First-principles data

compound, space group, system, theory, remark, result
MgRh₄Zn₂In, P4/mmm, -, WC, -, density of states within about 0.4 eV of the Fermi energy 0.577 states/eV per atom
half-Heusler YbPtBi, -, -, SOGGA11, -, density of states within about 0.4 eV of the Fermi energy 0.553 states/eV per atom
BaZnIn₃, I4mm, -, r2SCAN, -, density of states within about 0.4 eV of the Fermi energy 0.348 states/eV per atom
Hf5In2, P-1, "Pb substituting for In, 1 in 8", PBEsol, -, density of states within about 0.4 eV of the Fermi energy 0.904 states/eV per atom
LaPt₄CuGa₂, R-3m, "silicon substituting for gallium (SiGa), 1 in 8", MS-PBEl, -, density of states within about 0.4 eV of the Fermi energy 0.391 states/eV per atom
Ca₂InGa₃Al₄, P-4m2, -, TASK, -, density of states within about 0.4 eV of the Fermi energy 0.188 states/eV per atom
Cu₄ZnSn, F-43m, -, r2SCAN, -, density of states within about 0.4 eV of the Fermi energy 0.245 states/eV per atom
LaGa₆, P4/nbm, -, HSE12s, doubtful, density of states within about 0.4 eV of the Fermi energy 0.102 states/eV per atom
G-phase MnAl₁₂, -, "tungsten substituting for manganese (WMn), 1 in 4", r2SCAN, -, density of states within about 0.4 eV of the Fermi energy 0.282 states/eV per atom
Mo₂CoNiSi₂, R3m, "antimony substituting for silicon (SbSi) (4-fold site), 1 in 8", HISS, "doubtful: the k-mesh, or the interpolation on it, may be too coarse", density of states within about 0.4 eV of the Fermi energy 0.561 states/eV per atom
Ti2MoAu, P4/mmm, "neutral Au vacancy, 32-atom cell", r2SCAN+rVV10, -, density of states within about 0.4 eV of the Fermi energy 0.818 states/eV per atom
D022 tantalum trialuminide, -, "beryllium substituting for aluminum (BeAl) (site 1 of 2), 3.7% Be", r2SCAN, -, density of states within about 0.4 eV of the Fermi energy 0.187 states/eV per atom
Sc8C3N, R-3m, "neutral H interstitial, 48-atom cell", r2SCAN+D3(BJ)-ATM, -, density of states within about 0.4 eV of the Fermi energy 0.555 states/eV per atom
CeNiSi₄, Cmcm, -, r2SCAN, "doubtful: the average over energy may be far from the value at the Fermi level itself, and can even change the other way", density of states within about 0.4 eV of the Fermi energy 0.582 states/eV per atom
SrHfP₂, R3m, "tellurium substituting for phosphorus (TeP) (6-fold site), 1 in 14", HSE06, -, density of states within about 0.4 eV of the Fermi energy 0.162 states/eV per atom
RuIr₃Co₃, P6₃/m, "palladium substituting for ruthenium (PdRu), 1 in 4", PBEsol, -, density of states within about 0.4 eV of the Fermi energy 1.331 states/eV per atom; spin polarization near the Fermi level 3.14 %; maximum site-projected spin moment 1.295 μB
SrCuGe, P-6m2, "iron substituting for copper (FeCu), 1 in 8", LDA, doubtful, density of states within about 0.4 eV of the Fermi energy 0.622 states/eV per atom
SrPt₂ZnIn, I-4m2, "neutral platinum monovacancy (VPt), 25-atom cell", WC, -, density of states within about 0.4 eV of the Fermi energy 0.441 states/eV per atom
Mg₂RhIn₃, Pmma, -, AM05, -, density of states within about 0.4 eV of the Fermi energy 0.347 states/eV per atom
VMo₄Si₁₀, I4/mmm, "antimony substituting for silicon (Sb_Si) (site 5 of 5), 10% Sb", HSE12s, -, density of states within about 0.4 eV of the Fermi energy 0.095 states/eV per atom
BaPt4In, F-43m, "neutral In-on-Ba antisite, 24-atom cell", TASK, -, density of states within about 0.4 eV of the Fermi energy 0.384 states/eV per atom
LaIr₂Ga₂, I4/mmm, "lead substituting for gallium (PbGa), 1 in 10", vdW-DF-cx, -, density of states within about 0.4 eV of the Fermi energy 0.460 states/eV per atom
HfRh₆Ge₃P, P-6m2, "neutral rhodium monovacancy (VRh) (11-fold site), 33-atom cell", HSE06, -, density of states within about 0.4 eV of the Fermi energy 0.311 states/eV per atom
A15 Nb3Al, Pm-3n, "Bi substituting for Nb, 1 in 24", OFR2, -, density of states within about 0.4 eV of the Fermi energy 1.007 states/eV per atom